Calculated properties

Within r²SCAN, Ti(PO₄)F [#15] (T = 600 K) is found to have a lattice thermal conductivity along the a axis of 5.0 W/m·K, a b-axis lattice thermal conductivity of 2.0 W/m·K and a c-axis lattice thermal conductivity of 4.3 W/m·K.
Within PBEsol+U, the manganese chromium vanadium oxide MnCrV₄O₁₂ [#1] is found to have a largest longitudinal piezoelectric stress constant of 0.55 C/m2, a maximum longitudinal piezoelectric strain coefficient of 12.8 pC/N, a largest shear piezoelectric modulus d of 19.2 pC/N, an absolute value of the hydrostatic piezoelectric modulus dh of 3.8 pC/N, a maximum longitudinal g coefficient of 100 mV m/N and a maximum thickness-mode electromechanical coupling coefficient k_t² of 2.9 %.
Within r2SCAN+U, the aluminum tungsten oxide AlWO₄ [#14] is found to have an energy above the hull (EAH) of 51 meV atom⁻¹ and a D_calc of 7.50 g/cm³. In the lab, AlWO4 (C2/m) shows a density of 7.69 g/cm³ (single crystal).
Zr3O [R32] was studied in r²SCAN, where its linear thermal expansion coefficient αa at 300 K equals 6.2 ppm/°C, its axial thermal expansivity (1/b)(db/dT) at 300 K equals 6.2 ppm/°C and its axial thermal expansivity αc at 300 K equals 9.0 ppm/°C.
Within r2SCAN+SOC, Ag₂HgSnTe₂Se₂ [#5] (remark: The undoped crystal's own electrons and holes change the coefficient by 10 μV/K or more up to 10¹⁹ per cm³ at 300 K, up to 10¹⁹ at 600 K and up to 10²⁰ at 900 K, and the second set's often at heavier doping and lower temperature too. Those values, of which some even have their sign reversed, hang on the gap, and on giving electrons and holes the same relaxation time. r2SCAN usually makes a gap too narrow. HSE06 gives these bands a gap of 0.32 eV) is found to have an undoped Seebeck coefficient at 300 K of -96 μV/K, an undoped Seebeck coefficient at 600 K of -83 μV/K and an undoped Seebeck coefficient at 900 K of -91 μV/K.
Within r²SCAN, Y5Ru2O12 [C2/m] (at 600 K) is found to have an upper cut-off frequency enclosing 50% of the integrated spectral thermal conductivity κ(ω) for 100 nm grains of 88 cm^-1 and an upper cut-off frequency enclosing 90% of the integrated spectral thermal conductivity κ(ω) for 100 nm grains of 282 cm^-1.
Within r2SCAN+SOC, hole transport in calcium magnesium zinc fluoride CaMgZnF₆ [#163] (remark: The holes are so heavy that they may hop rather than move in bands, which the calculation assumes) is found to have a Seebeck coefficient S at T = 900 K and doping concentration 1e+18 cm⁻³ of 898 μV/K, a Seebeck coefficient S at T = 900 K and doping concentration 1e+19 cm⁻³ of 700 μV/K, a Seebeck coefficient S at T = 900 K and doping concentration 1e+20 cm⁻³ of 501 μV/K and a Seebeck coefficient S at T = 900 K and doping concentration 1e+21 cm⁻³ of 301 μV/K.
Within HSE06+SOC, hole transport in Ruddlesden-Popper Ba₃Zr₂S₇ [#139] is found to have a Seebeck coefficient S at T = 900 K and doping concentration 1e+18 cm⁻³ of 714 μV/K, a Seebeck coefficient S at T = 900 K and doping concentration 1e+19 cm⁻³ of 565 μV/K, a Seebeck coefficient S at T = 900 K and doping concentration 1e+20 cm⁻³ of 370 μV/K and a Seebeck coefficient S at T = 900 K and doping concentration 1e+21 cm⁻³ of 191 μV/K.
Within r²SCAN, bismuth pyrotitanate [#12] is found to have a phonon frequency ω of the mode with the highest Raman intensity of 66 cm^-1, an area fraction of the most intense Raman line in per cent of 22, a Raman scattering efficiency S of the strongest mode of 700 ×10⁻⁹ per cm per sr, a Raman scattering efficiency dS/dΩ summed over all modes of 3200 ×10⁻⁹ per cm per sr and a mean ε∞ of 5.04.
Within r²SCAN, Zn2InGaO5 [P63/mmc] is found to have a phonon free energy at 50 K of 63 meV atom⁻¹, a phonon free energy at 100 K of 61 meV atom⁻¹, a phonon free energy at 200 K of 52 meV atom⁻¹, a phonon free energy at 298 K of 35 meV atom⁻¹, a phonon free energy at 600 K of -53 meV atom⁻¹ and a phonon free energy at 1000 K of -227 meV atom⁻¹.
double perovskite Ca₂CoReO₆ was studied in r2SCAN+U, where its √⟨u²⟩ per Cartesian component for Ca at 0 K equals 0.049 angstrom, its √⟨u²⟩ per Cartesian component for Co at 0 K equals 0.040 angstrom, its √⟨u²⟩ per Cartesian component for Re at 0 K equals 0.027 angstrom and its √⟨u²⟩ per Cartesian component for O at 0 K equals 0.057 angstrom.
Within r²SCAN, P 2p core electrons in ordered Ga₀.₇₅Al₀.₂₅P [#215] (reference: CoP, in space group 62) is found to have an electron binding energy with the valence band edge Ev taken as zero of 127.74 eV, a core-level shift (CLS) of -1.76 eV, an initial-state contribution to the binding energy shift of -2.31 eV and a relaxation contribution to the binding energy shift of 0.55 eV.
Within r²SCAN, CdZn2O3 [Cc] is found to have a temperature derivative of the conduction band minimum energy at 300 K without thermal expansion of -0.07 meV/K, a fixed-lattice zero-point renormalisation of the conduction band edge of -47 meV and a CBM renormalization at 300 K without thermal expansion of -58 meV.
Within r²SCAN, CuAu-ordered Ga₀.₅Al₀.₅As (T = 300 K) is found to have a lattice thermal conductivity along the a axis of 45 W/m·K, a b-axis lattice thermal conductivity of 45 W/m·K and a c-axis lattice thermal conductivity of 39 W/m·K. When Ga0.5Al0.5As (alloy, F-43m) is measured, the thermal conductivity is 11 W/(m K) (alloy).
Dy3S2Cl5 [Pnma] was studied in r²SCAN, where its maximum phonon frequency equals 342 cm^-1, its maximum ωLO(Γ) equals 342 cm^-1, its phonon band center equals 166 cm^-1, its Debye temperature from the first moment of the phonon density of states equals 318 K, its width of the largest phonon bandgap equals 0 cm^-1 and its zero-point vibrational energy equals 30.8 meV atom⁻¹.
Within r²SCAN, strontium metasilicate [#2] is found to have a direction-averaged coefficient of linear thermal expansion (CLTE) at 300 K of 8.3 ppm/°C, a mean coefficient of linear thermal expansion from 300 to 1000 K of 9.4 ppm/°C, a coefficient of thermal expansion at 300 K in the full quasiharmonic approximation of 8.5 ppm/°C, a mean Gruneisen coefficient γ(300 K) of 0.85, a rate of pressure rise with temperature at constant volume at 300 K of 1.7 MPa/K and a zero-point volume expansion of 0.67 % of volume.